Calculated properties

| Compound | Symmetry | Method | Result |
|---|---|---|---|
| cubic PbVO3 | Pm-3m | r2SCAN meta-GGA | mass density 8.74 g/cm3; E_hull (compound itself excluded from the hull) 70 meV atom⁻¹; energy of cohesion 5.29 eV per atom; D(E_F) 0.30 per eV per atom |
| IrN2O7 | #15 | r²SCAN+rVV10 | inter-chain binding energy per unit length 205 meV/Å |
| Cu2O3Pb | #15 | r²SCAN+U | atomic volume 13.6 Å³ per atom |
| IrNbO7Ta | #9 | r²SCAN+rVV10 | formation enthalpy -2.37 eV per atom |
| CNV2 | #194 | r2SCAN meta-GGA | mass density 6.09 g/cm3; E_hull (compound itself excluded from the hull) 123 meV atom⁻¹; energy of cohesion 6.29 eV per atom; D(E_F) 0.54 per eV per atom |
| CsH6IrMn | #129 | r2SCAN meta-GGA | mass density 5.22 g/cm3; E_hull (compound itself excluded from the hull) 8 meV atom⁻¹; energy of cohesion 3.05 eV per atom |
| GaIrZn | #15 | r²SCAN+rVV10 | atomic volume 13.8 Å³ per atom |
| Cr2Se5Zr | #12 | r²SCAN+rVV10 | formation enthalpy -1.08 eV per atom |
| GaLaO6Y2 | #47 | r2SCAN meta-GGA | atomic volume 14.7 Å³ per atom |
| Cu2Mn3Y | #191 | r2SCAN meta-GGA | mass density 6.35 g/cm3; E_hull (compound itself excluded from the hull) 62 meV atom⁻¹; energy of cohesion 3.69 eV per atom; D(E_F) 0.65 per eV per atom |
| Ga4In2O9 | #165 | r2SCAN meta-GGA | mass density 6.80 g/cm3; E_hull (compound itself excluded from the hull) 51 meV atom⁻¹; energy of cohesion 4.74 eV per atom |
| AcAs | #225 | HSE06 hybrid DFT | theoretical minimum direct energy gap 0.70 eV |